α-Bi₂Mo₃O₁₂, Mn substitutional on Mo (MnMo), site 4e at 0.26 0.13 0.8, in the growth that favours it most by r2SCAN with HSE06 band edges -> E_form at the VBM (q = +1) 1.16 eV, E_form at the VBM (q = 0) 2.43 eV